1. LiTl2TiCl6 in P-3m1, (10-10) surface, 17.8 Å film: HSE06 net magnetic moment 0.10 μB per atom
2. Sr2PdCuAs2 in P-6m2: WC (remark: doubtful) density of states within about 0.4 eV of the Fermi level 0.271 states/eV per atom
3. AlInGa6Te4Se4 in P1: r2SCAN+D3(BJ) hole mass (harmonic mean over directions) 0.276 m_e, energy of mixing from InGa3Te2Se2 and AlGa3Te2Se2 in the Cm structure -0.188 meV/atom
4. SrAg2InGa intermetallic in Imm2, (010) face, 6.7-Å-thick slab: PBEsol density of states within about 0.2 eV of the Fermi level 0.589 states/eV per atom